{"formula": "SrO-terminated SrVO3(001) top electrode / P4mm PbTiO3(001) / SrO-terminated SrRuO3(001) bottom electrode stack in short circuit", "case": "17 cation planes thick, ending in TiO2, cubic perovskite SrRuO3 and cubic perovskite SrVO3 strained to fit the film, abrupt single-domain model, polarized away from the top interface, reached by spontaneous reversal from the opposite polarity, at the interface that the polarization points toward", "xc": "r2SCAN+rVV10", "remark": "not checked against measurements; the film reconstructed here", "area-normalised count of contacts from film titanium to electrode oxygen [per nm²]": 6.6, "minimum distance between Ti in the film and O in the electrode [Å]": 1.81, "mean interfacial bond length between film Ti and electrode O [Å]": 1.81, "area-normalised count of contacts from film oxygen to electrode strontium [per nm²]": 26.6, "minimum distance between O in the film and Sr in the electrode [Å]": 2.96, "mean interfacial bond length between film O and electrode Sr [Å]": 2.96}